Computed values

Q: What does r²SCAN+D3(BJ) give for zirconium trisulfide in No. 11 (+2.25% strain applied along the [100] axis)?
A: The average volume per atom is 21.1 Å³/atom.